[r2SCAN with HSE06 band edges] orthorhombic perovskite strontium zirconium trioxide [Pnma], Al at the Zr position (remark: further charges may be stable): unpaired-spin count for q = +2 = 1, unpaired-spin count for q = 0 = 1, unpaired-spin count for q = -1 = 0.00
[r2SCAN with HSE06 band edges] lanthanum pyrosilicate [P1], Zr at the La position, at (0.31, 0.0, 0.49), Wyckoff 1a (remark: further charges may be stable): unpaired-spin count for q = +1 = 0.00, unpaired-spin count for q = 0 = 1
[r2SCAN with HSE06 band edges] ordered CdSn0.5Si0.5P2 [I-4], P monovacancy: unpaired-spin count for q = +1 = 0.00, unpaired-spin count for q = 0 = 1, unpaired-spin count for q = -1 = 0.00
[r2SCAN+rVV10 with HSE06 band edges] Ba3P2Se8 [P2_1/c], H interstitial: unpaired-spin count for q = +1 = 0.00, unpaired-spin count for q = 0 = 1, unpaired-spin count for q = -1 = 0.00
[r2SCAN with HSE06 band edges] AgNb3O8 [Ibam], W at the Nb position, 8j site at (0.24, 0.23, 0): unpaired-spin count for q = +1 = 0.00, unpaired-spin count for q = 0 = 1
[r2SCAN+rVV10 with HSE06 band edges] Mg2CdSeS2 [Cmc21], Mg vacancy (remark: further charges may be stable): unpaired-spin count for q = +4 = 0.00, unpaired-spin count for q = +2 = 0.00, unpaired-spin count for q = -1 = 1, unpaired-spin count for q = -2 = 0.00
[r2SCAN+rVV10 with HSE06 band edges] chalcopyrite copper aluminium ditelluride, F at the Te position: unpaired-spin count for q = +1 = 0.00, unpaired-spin count for q = -1 = 0.00, unpaired-spin count for q = -2 = 1, unpaired-spin count for q = -3 = 0.00
[r2SCAN+rVV10 with HSE06 band edges] ordered Hg0.5Zn0.5Se [Pna2_1], Se-on-Hg antisite defect: unpaired-spin count for q = +2 = 0.00, unpaired-spin count for q = +1 = 1, unpaired-spin count for q = 0 = 0.00
[r2SCAN with HSE06 band edges] Ca3Al3NbSi2O14 [P321], Li on Ca's site: unpaired-spin count for q = +2 = 1, unpaired-spin count for q = +1 = 0.00, unpaired-spin count for q = 0 = 1, unpaired-spin count for q = -1 = 0.00
[r2SCAN with HSE06 band edges] SrTiN2 [P4/nmm], interstitial N: unpaired-spin count for q = +1 = 0.00, unpaired-spin count for q = 0 = 1
[r2SCAN with HSE06 band edges] ordered Mg0.25Cd0.75O [P-43m], Mg-on-Cd antisite defect: unpaired-spin count for q = +1 = 1, unpaired-spin count for q = 0 = 0.00
[r2SCAN with HSE06 band edges] orthorhombic calcium silicon nitride, interstitial N (remark: further charges may be stable): unpaired-spin count for q = +3 = 0.00, unpaired-spin count for q = +1 = 2, unpaired-spin count for q = 0 = 1, unpaired-spin count for q = -1 = 0.00, unpaired-spin count for q = -3 = 0.00
[r2SCAN with HSE06 band edges] ordered MgSiAs0.5P1.5 [C2], Li at the Mg position: unpaired-spin count for q = 0 = 1, unpaired-spin count for q = -1 = 0.00
[r2SCAN+rVV10 with HSE06 band edges] barium monotelluride [P6_3/mmc], I at the Te position: unpaired-spin count for q = +1 = 0.00, unpaired-spin count for q = 0 = 1
[r2SCAN with HSE06 band edges] SrHg2O2Cl2 [P2_1/c], Hg-on-Sr antisite defect: unpaired-spin count for q = +1 = 1, unpaired-spin count for q = 0 = 0.00
[r2SCAN with HSE06 band edges] SrCa3Hf4O12 [Pm], La on Ca's site, site 1a at 0.48 0 0.51 (remark: further charges may be stable): unpaired-spin count for q = +1 = 0.00, unpaired-spin count for q = 0 = 1